First-principles data

compound & symmetry & case & theory & result \\
\hline
CoGaV6 & No. 200 & spin-orbit: if heavy & linear response in r²SCAN & electron-phonon coupling λ 1.15 \\
Sr2LaAlGe2O9 & P3m1 & - & r2SCAN & bulk modulus 197 GPa \\